First-principles data

## TiWC₂ (space group R-3m)
r²SCAN results
K_0: 324 GPa

## Mn₃CTe (space group P-4m2)
r²SCAN results
magnetic moment: 0.0 Bohr magnetons per atom

## Ba₅GeN₂ (space group P-62c)
r²SCAN results
mass density: 4.87 g/cm³
E_compound − E_competing phases: 28 meV/atom
cohesive energy per atom: 3.57 eV per atom
total density of states (TDOS) at E_F: 0.08 per eV per atom

## LiCuO₂ (space group I4₁/a)
r²SCAN+U results
magnetic moment: 0.0 Bohr magnetons per atom

## CsRb₂AuPb₃Sn (space group Pmn2₁)
r²SCAN+rVV10 results
G: 8 GPa
elastic modulus (E): 21 GPa

## MgNiFe₂Mo₂O₈ (space group C2/m)
r²SCAN+U results
max. atomic moment: 3.74 Bohr magnetons
saturation magnetization: 0.15 T
energy change from FM to the most stable non-FM ordering: -213 meV per magnetic atom

## Co₂CuGe₃ (space group P4/mmm)
r²SCAN results
mass density: 8.43 g/cm³
E_compound − E_competing phases: 286 meV/atom
cohesive energy per atom: 3.95 eV per atom
total density of states (TDOS) at E_F: 0.31 per eV per atom

## MnFeIn₂O₆ (space group Ibca)
r²SCAN+U results
K_0: 172 GPa

## PtZrIrS5 (space group P2/m)
r²SCAN+rVV10 results
volume: 20 Å³/atom

## Zr₈CoPd₆Au₂Pb₈ (space group P-42m)
PBEsol results
remark: the magnetic order is undecided
max. atomic moment: 0.92 Bohr magnetons
saturation magnetization: 0.02 T
absolute value of the spin polarization at E_F: 38 %
energy change from FM to the most stable non-FM ordering: 2 meV per magnetic atom

## CaHgSn(100) slab (space group Pnma)
r²SCAN+rVV10 results
work function Φ: 2.6 eV

## NdRuSi₂(111) slab (space group P2₁/m)
r²SCAN results
E_surf: 1.5 J/m2

## CrRh4 (space group R-3m)
r²SCAN results
volume: 14 Å³/atom

## KCuFe₂Se₄·H₂O (space group P4₁)
r²SCAN results
volume: 21 Å³/atom

## FeInHf₂O₆ (space group P2₁/c)
r²SCAN+U results
max. atomic moment: 3.26 Bohr magnetons
saturation magnetization: 0.00 T
energy change from FM to the most stable non-FM ordering: -38 meV per magnetic atom

## Al₂NbVTe₆ (space group P1)
r²SCAN+rVV10 results
ΔE_f: -0.5 eV per atom